| Formula | Case | Theory | Remark | Result |
|---|---|---|---|---|
| AuI (001) [P4₂/ncm]/KMgF₃ (100) [Pm3̄m] interface | - | r2SCAN+rVV10 | - | separation work 0.22 J/m^2; shortest interatomic distance across the interface 3.19 Å; interface dipole -0.01 eV |
| substitutional In on the Si site at the MoSi₂(110)/Si(001) interface | 1.12×10¹⁴/cm² | r²SCAN | an idealized interface; this method failed its lab check | ΔE vs. main interface site (Si site, Si interior) 1.16 eV; energy at the substitutional site in the seventh Si atomic layer relative to the main interface site 1.09 eV; energy at the substitutional site in the third Si atomic layer relative to the main interface site 0.17 eV; E(X_Si, interface) − E(X, main interface site) 0.13 eV; ΔE vs. main interface site (Si site, atomic layer 1 of Si) 0.00 eV; dopant energy on the Si sublattice deep inside MoSi₂, relative to the primary interface site 1.90 eV |
| ZnF₂ (110) (rutile type)–Ga (010) interface | - | r2SCAN+rVV10 | this method failed a lab check: a work of adhesion's change between two substrates | ideal work of separation (W_sep) 0.66 J/m^2; W_adh (upper limit 2 × metal surface energy) 0.66 J/m^2; contact angle (CA) 120 degrees |
| Si₂CN₄ (100) [Aea2]/FeCo (110) [Pm3̄m] interface | - | r2SCAN+rVV10 | this method missed its lab check | out-of-plane electronic dielectric constant of the film 2.88 |
| interface between largely disordered Sc₃Ir and a-Al₂O₃, interfacial oxygen 4.5 nm⁻² | - | r2SCAN with HSE06 band edges | a learned potential made the glass; doubtful | hole injection barrier 5.174 eV |
| amorphous B0.6Si0.4O1.7 on GaN | - | r2SCAN with hybrid band edges | a learned potential made the glass | valence band discontinuity (hole barrier) 2.654 eV |
| Ti₃C₂Cl₂ contact to 1L-HfS₂ | - | r2SCAN+rVV10 with HSE06 band edges | this method failed a lab check: a barrier's change between two contacts, against spectra | electron injection barrier 0.252 eV; hole injection barrier 1.801 eV |
| InP/Hg₀.₃₁₂₅Zn₀.₅Mg₀.₁₈₇₅S₀.₅₆₂₅Te₀.₄₃₇₅ heterojunction on InP(110) | - | HSE06+SOC | - | ΔEv (InP relative to Hg₀.₃₁₂₅Zn₀.₅Mg₀.₁₈₇₅S₀.₅₆₂₅Te₀.₄₃₇₅) 0.110 eV; theoretical Eg(InP) 1.384 eV; theoretical Eg(Hg₀.₃₁₂₅Zn₀.₅Mg₀.₁₈₇₅S₀.₅₆₂₅Te₀.₄₃₇₅) 1.385 eV |
| YGa₂ (0001) [P6/mmm]/BaTiF₆ (112̄0) [R3̄m] stack | - | r2SCAN+rVV10 with HSE06 band edges | this method failed a lab check: a barrier's change between two metals on one substrate | electron injection barrier 0.44 eV; hole injection barrier 6.20 eV |
| a-Ga₀.₉Sc₀.₁O₀.₉₁N₀.₃₉ on top of 4H-SiC | - | r²SCAN | a learned potential made the glass | density of the dielectric 4.940 g cm⁻³; insulator's high-frequency relative permittivity ε∞ 4.110 |
| NbFeSb (110) [F4̄3m]/MgWO₄ (110) [P2/c] interface | - | r2SCAN+rVV10 | - | separation work 1.16 J/m^2; shortest interatomic distance across the interface 2.04 Å; interface dipole 0.01 eV |
| crystalline V3TaN4 on amorphous ZrO2 | - | r²SCAN | a learned potential made the glass | work function of the separated electrode 3.105 eV; unrelaxed W_sep 2.161 J/m^2 |